Calculations on SrCa3O4 in Cmmm with r2SCANh yield a formation energy of -3.13 eV per atom. With DFT (r2SCAN), we obtain for TiP-type zirconium monophosphide a formation energy of -1.56 eV per atom. With DFT (r2SCAN), we obtain for Ca5Ir3O12 in P-62m a formation energy of -2.16 eV per atom. With DFT (r2SCAN), we obtain for Tm3CuSi3 in C2/m a formation energy of -0.80 eV per atom. Calculations on NiVO4 in C2/m with hybrid DFT (HSE06) yield a formation energy of -1.77 eV per atom. With r2SCAN+rVV10, we obtain for TlSeS in C2 a formation energy of -0.19 eV per atom. With r2SCAN+U, we obtain for Cu2FeI4 in I-42m a formation energy of -0.39 eV per atom. Calculations on K2LiGaF6 in Fm-3m with DFT (r2SCAN) yield a formation energy of -3.12 eV per atom. With r2SCANh, we obtain for SrFe12O19 in P63/mmc a formation energy of -1.92 eV per atom. With r2SCAN+rVV10, we obtain for In5SnSb3Te in P1 a formation energy of -0.20 eV per atom. Calculations on ZrNb7 in R-3m with DFT (r2SCAN) yield a formation energy of 0.05 eV per atom. With r2SCAN+rVV10, we obtain for CuNb2S4 in P3m1 a formation energy of -1.11 eV per atom. With DFT (r2SCAN), we obtain for Tb2BC in C2/m a formation energy of -0.53 eV per atom. Calculations on RbMgBr3 in P63/mmc with r2SCAN+rVV10 yield a formation energy of -1.85 eV per atom. Calculations on LiY2TlO in P4/mmm with DFT (r2SCAN) yield a formation energy of -1.56 eV per atom. Calculations on Ta2VC2 in R-3m with DFT (r2SCAN) yield a formation energy of -0.62 eV per atom. Calculations on HgZn3Se4 in Pmn21 with hybrid DFT (HSE06) yield a formation energy of -0.73 eV per atom. Calculations on Ba2Sb2O7 in Imma with r2SCAN+rVV10 yield a formation energy of -2.32 eV per atom. With r2SCAN+rVV10, we obtain for TiSe in Pnma a formation energy of -1.30 eV per atom. Measurements on TiSe (phase not stated) find a formation enthalpy of -222 kJ/mol, or -1.15 eV/atom (298.15 K, provisional value, uncertainty 42 kJ/mol, phase homogeneity range uncertain, calorimetry). With LAK, we obtain for lonsdaleite silicon a formation energy of 0.02 eV per atom. Calculations on Sm2FeGe4 in Amm2 with DFT (r2SCAN) yield a formation energy of -0.61 eV per atom. Calculations on Mn6AlGe in P4/mmm with DFT (r2SCAN) yield a formation energy of -0.17 eV per atom. With DFT (r2SCAN), we obtain for LiIr2O6 in P42/mnm a formation energy of -1.04 eV per atom. Calculations on Fe3Rh in P-6m2 with DFT (r2SCAN) yield a formation energy of 0.06 eV per atom.